[r2SCAN+DMFT at 600 K with a fixed double counting and no 4f levels on trivalent Ce, paramagnetic, from the conductivity under 0.5 eV] Al8Fe2Ce (Pbam): plasma energy of the conductivity under 0.5 eV by DMFT = 3.25 eV
[r2SCAN+DMFT at 600 K with a fixed double counting, paramagnetic, from the conductivity under 0.5 eV] GaCo4Tb (Cmmm), double counting: fixed, bands: r2scan, kelvin: 600, wavelength: 5000: plasma energy of the conductivity under 0.5 eV by DMFT = 4.59 eV
[r2SCAN+DMFT at 600 K with a fixed double counting, paramagnetic, from the conductivity under 0.5 eV] G-phase Co16Zr6Ge7: plasma energy of the conductivity under 0.5 eV by DMFT = 3.75 eV
[r2SCAN+DMFT at 600 K with no U on the anions, paramagnetic, from the conductivity under 0.5 eV] Zr2Ti2N3 (C2/m): plasma energy of the conductivity under 0.5 eV by DMFT = 4.47 eV
[r2SCAN+DMFT at 600 K with a fixed double counting, paramagnetic, from the conductivity under 0.5 eV] Heusler MnCo2Si (Fm-3m), double counting: fixed, bands: r2scan, kelvin: 600, wavelength: 5000: plasma energy of the conductivity under 0.5 eV by DMFT = 3.29 eV
[r2SCAN+DMFT at 600 K with a fixed double counting, paramagnetic, from the conductivity under 0.5 eV] Co2NbSn (Fm-3m), double counting: fixed, bands: r2scan, kelvin: 600, wavelength: 5000: plasma energy of the conductivity under 0.5 eV by DMFT = 3.11 eV
[r2SCAN+DMFT at 600 K with a fixed double counting, paramagnetic, from the conductivity under 0.5 eV] GaFeGe (Fddd), double counting: fixed, kelvin: 600, wavelength: 633: plasma energy of the conductivity under 0.5 eV by DMFT = 4.05 eV
[r2SCAN+DMFT at 600 K with a fixed double counting, paramagnetic, from the conductivity under 0.5 eV] Mn5Fe5Si6 (Amm2): plasma energy of the conductivity under 0.5 eV by DMFT = 3.41 eV
[r2SCAN+DMFT at 600 K with a fixed double counting, paramagnetic, from the conductivity under 0.5 eV] Sn6Mn6Mg (P6/mmm): plasma energy of the conductivity under 0.5 eV by DMFT = 3.36 eV
[r2SCAN+DMFT at 600 K with no U on the anions and a fixed double counting, paramagnetic, from the conductivity under 0.5 eV] Al4Fe9La6As (I4/mcm): plasma energy of the conductivity under 0.5 eV by DMFT = 3.82 eV
[r2SCAN+DMFT at 600 K with a fixed double counting, paramagnetic, from the conductivity under 0.5 eV] Fe4MnSi3 (Amm2): plasma energy of the conductivity under 0.5 eV by DMFT = 3.31 eV
[r2SCAN+DMFT at 600 K with no U on the anions, paramagnetic, from the conductivity under 0.5 eV] Sc4TiN5 (I4/m), double counting: following, bands: r2scan, kelvin: 600, wavelength: 633: plasma energy of the conductivity under 0.5 eV by DMFT = 4.17 eV